[harmonic transition-state theory on optB88-vdW//rev-vdW-DF2] the reaction SiClF3* → SiF3* + Cl* on Si-terminated tetragonal WSi2(112) (remark: the same calculation in rev-vdW-DF2 missed its lab check on barriers): decadic logarithm of the forward rate coefficient in s⁻¹ at 200 °C = 6.8, decadic logarithm of the forward rate coefficient in s⁻¹ at 300 °C = 7.7, decadic logarithm of the forward rate coefficient in s⁻¹ at 400 °C = 8.3, log10 of the reverse rate constant in s⁻¹ at 300 °C, per site at unit coverages = -3.3, log10 of the reactive sticking coefficient at 300 °C = -5.2
[r2SCAN+rVV10//rev-vdW-DF2] incoming F atom adsorbed on Rh(111) with 11.9 O per nm² already on the surface, slab area 1.01 × 10⁻¹⁴ cm² per cell (remark: the same calculation in rev-vdW-DF2 missed its lab check on clean surfaces; the slab's lower magnetic state isn't used): E_ads (negative if bound) = -3.12 eV, ΔΔE_ads vs. clean surface (positive = weaker binding) = 0.62 eV
[HSE06 on r2SCAN geometries] amorphous InGaZnO4 (cooled at 270 K/ps), O atom (bonded to 1 In, 1 Ga and 2 Zn; 3.10 Å from the defect) at interstitial H (charge -1; as H on metal; nearest metals Zn at 1.7 Å, In at 2.0 Å, Zn at 2.1 Å, Ga at 2.7 Å and Ga at 3.4 Å) (remark: such values missed their lab check; a learned potential made the glass; usually not the lowest form at this charge): ¹⁷O quadrupole coupling constant (C_Q) = -2.38 MHz
[PBEsol on rescaled r2SCAN geometries] palladium (space group Fm-3m, No. 225), bound vacancy–hydrogen pair, H neighboring 3 Pd, incl. vacancy formation, μ_H from H2(g) (remark: not checked against measurements; run without spin, though r2SCAN would give the crystal moments): energy of solution ΔE_sol (ZPE not included) = 0.95 eV, solution energy including r2SCAN zero-point energy = 0.99 eV
[optB88-vdW on rev-vdW-DF2 geometries] H-terminated Si(111) (one H per surface Si atom), ordered monolayer of the alkene C8H8 (Si-H* + R-CH=CH2 → Si-CH2CH2R*, R = phenyl) (remark: this kind of calculation missed its lab check): SAM packing density with the lowest energy per adsorbate (3.13 vs 3.91 vs 5.21) = 3.91 molecules/nm²
[r2SCAN+rVV10] polar orthorhombic Hf0.5Zr0.5O2 (space group Pca2₁), coherent with the (111) plane of the polar phase at -2% biaxial strain, in its own most stable orientation, one SQS supercell (Hf16Zr16O64): mean Bader charge on Hf atoms = 2.73 e, mean Bader charge on Zr atoms = 2.69 e, mean Bader charge on O atoms = -1.35 e
[PBEsol + harmonic transition-state theory on rescaled r2SCAN geometries and vibrations] copper dialuminide (space group I4/mcm, No. 140), interstitial iodine diffusion, kick-out path with I replacing lattice Al, fastest axis [001], I2 pressure of 1 bar, dilute limit, compound formation neglected (remark: not checked against measurements; the small cell strains the interstitial, raising its energy; the small cell strains the saddle, raising its energy; the whole cell distorts at a saddle, so it may depend much on the cell's size; one saddle of the network is mostly a move of host atoms, with an assumed prefactor): log₁₀ of the permeability Φ (atoms m⁻¹ s⁻¹) at 100 °C = -45.5, log₁₀ of the permeability Φ (atoms m⁻¹ s⁻¹) at 400 °C = -17.3, log₁₀ of the permeability Φ (atoms m⁻¹ s⁻¹) at 800 °C = -4.2
[DFT (r2SCAN)] α-quartz silica (space group P3_221, No. 154), (H_i + N_O) complex, charge 0, C1 symmetry, local vibrational mode: the 2nd highest of 3, a bend or wag of H across its bond to N (remark: may lie within the host's longitudinal optical band): harmonic wavenumber shift Δν for ¹⁵N-for-¹⁴N substitution at the defect's nitrogen atom = -12.5 cm⁻¹